HSE06 ΔSCF on r2SCAN+rVV10 geometries predicts that a surface Ge atom (bonded to 3 Ge, and to Mo of the adsorbate; 0.5 Å below the adsorbate-free surface's top heavy atom; one of 2 alike) beside reacted Mo(CO)6 (split into C5MoO5 (on Ge) and CO (on Ge)) on clean Ge(100)-p(2×2) surface with asymmetric dimers (surface concentration Γ = 0.78 nm⁻²) (remark: its lab check passed, but had no case like this; a 3p hole stands in for the 3d one; other products may be lower) has a BE(Ge 3d5/2) relative to E_vac of the surface prior to adsorption (single-line experimental calibration) of 33.63 eV and a XPS chemical shift of Ge 3d5/2 from the substrate component of -0.20 eV.